Simulation summary

r²SCAN run on BiInTi2 (P4/nmm) finished: formation energy per atom = -0.04 eV atom⁻¹
r²SCAN run on TmTa2Pt15Sn2 (I4/mmm) finished: formation energy per atom = -0.70 eV atom⁻¹
r²SCAN run on B6BaKSe (C2221) finished: formation energy per atom = -0.66 eV atom⁻¹
r2SCAN+rVV10 run on Mo14O76TeV14 (P1) finished: formation energy per atom = -2.20 eV atom⁻¹